{"compound": "Ca2(O2)Br3", "space_group": "C2/m", "method": "r2SCAN+rVV10", "field gradient Vzz (Ca) [×10²¹ V/m²]": 2.94, "field gradient's asymmetry (Ca)": 0.73, "quadrupole coupling size (Ca) [MHz]": 2.90, "highest NQR line (Ca) [MHz]": 0.587, "field gradient Vzz (O) [×10²¹ V/m²]": 22.1, "field gradient's asymmetry (O)": 0.92}
{"compound": "C8H24MnN2Se10Sn4", "space_group": "I-4", "method": "r2SCAN+rVV10", "field gradient Vzz (Mn) [×10²¹ V/m²]": 3.72, "field gradient's asymmetry (Mn)": 0.00, "quadrupole coupling size (Mn) [MHz]": 29.7, "highest NQR line (Mn) [MHz]": 8.90, "field gradient Vzz (Sn) [×10²¹ V/m²]": -7.24, "field gradient's asymmetry (Sn)": 0.31}